Mn2Ga3 (P4/m) by DFT (PBEsol) -> magnetic moment per atom 0.95 μB/atom
NdIrSi3(100) surface (I4mm, No. 107), 6.3 Å film by DFT (PBEsol) -> magnetic moment per atom 0.67 μB/atom
MnCu2Ga(110) surface (Fm-3m, No. 225), 8.3 Å film by r2SCAN meta-GGA -> magnetic moment per atom 1.03 μB/atom
Hf2Mn3Ga(10-10) surface (P63/mmc, No. 194), 4.2 Å film by HSE06 hybrid DFT -> magnetic moment per atom 1.73 μB/atom
ZrNiAl-type GdPdAl(10-10) surface, 6.2 Å film by HSE06 hybrid DFT -> magnetic moment per atom 2.42 μB/atom
VSnS4(110) surface (Imma, No. 74), 4.9 Å film by HSEsol -> magnetic moment per atom 0.17 μB/atom
CoIn2 (Fddd), (010) surface, 7.0 Å film by HSEsol -> magnetic moment per atom 0.52 μB/atom
TbHO2(010) surface (P21/m, No. 11), 7.3 Å film by PBEsol+SOC -> magnetic moment per atom 1.48 μB/atom
LiCrSe2(11-20) surface (R-3m, No. 166), 14.6 Å film by PBEsol+U -> magnetic moment per atom 0.75 μB/atom
Cs2CrF6 (Fm-3m), (110) surface, 12.6 Å film by DFT (PBEsol) -> magnetic moment per atom 0.22 μB/atom
Co3Pt4Ni (I4/mmm), (100) surface, 5.7 Å film by HSE06 hybrid DFT -> magnetic moment per atom 1.21 μB/atom
BaSr2RhO5 (Immm, No. 71) by DFT (PBEsol) -> magnetic moment per atom 0.00 μB/atom
Ti4Co3Pt (C2/m, No. 12) by DFT (PBEsol) (remark: doubtful: the cells may differ in a second way, such as a distortion that only some of them made, so their differences needn't come from the stated change) -> magnetic moment per atom 0.06 μB/atom
Cr2SbTe6(11-20) surface (P-31m, No. 162), 7.0 Å film by DFT (PBEsol) (remark: not the ground state) -> magnetic moment per atom 0.36 μB/atom
HfFePtAl (F-43m), (110) surface, 6.6 Å film by HSE06 hybrid DFT (remark: doubtful) -> magnetic moment per atom 0.49 μB/atom
CaMnCl4 (P2/m, No. 10) by BEEF-vdW -> magnetic moment per atom 0.83 μB/atom
NbMnRuIr (F-43m) by TM -> magnetic moment per atom 1.19 μB/atom
NbMoCo4 (P-3m1) by HSEsol (remark: doubtful) -> magnetic moment per atom 1.43 μB/atom
Co3Ni(10-10) surface (P63/mmc, No. 194), 8.5 Å film by DFT (PBEsol) -> magnetic moment per atom 1.45 μB/atom
FeIrB (Fdd2, No. 43) by DFT (PBEsol) -> magnetic moment per atom 0.77 μB/atom
Co3Al4 (R3m, No. 160) by HISS -> magnetic moment per atom 0.74 μB/atom
GdF3(010) surface (Pnma, No. 62), 7.0 Å film by HSE06 hybrid DFT -> magnetic moment per atom 1.75 μB/atom
full-Heusler Co2MnGa by r2SCAN meta-GGA -> magnetic moment per atom 1.07 μB/atom [experiment: saturation moment per atom = 1.01 μB (L21, spontaneous magnetisation at 4.2 or 5 K)]
MoCo2Ni(100) surface (I-4m2, No. 119), 3.5 Å film by r2SCAN meta-GGA -> magnetic moment per atom 0.85 μB/atom